Simulation summary

formula, symmetry, case, functional, remark, CBM effective mass [m_0]
SnS (tin monosulfide), -, isolated sheet, GLLB-SC, doubtful, 0.18
ordered HfS1.75Se0.25, P3m1, -, PBEsol, -, 0.53
ordered ZnSe0.2Te0.8, R3m, -, revTPSS, -, 0.12
Zr2HfBa3O9, Cmmm, -, PBE, -, 0.50
MgAlLuO4, I4mm, -, PBE, -, 0.26
CsRbTeI6, F-43m, "+4.5% uniaxial strain along [001], other dimensions held", PBE, -, 0.35
Mo3S4Se2, -, isolated sheet, PBE, -, 0.52
GeSi2O6, C2, -, GLLB-SC, -, 0.58
Sr2ZrSnO6, I4/m, -, LDA+U, -, 0.49
CdCl2-type nickel chloride, -, -3% equibiaxial strain in (0001), LDA, doubtful, 1.35
ordered ScGa0.5Al0.5O3, R3, -, PBEsol, -, 0.70
InAlMgO4, R3m, -, PBE, -, 0.30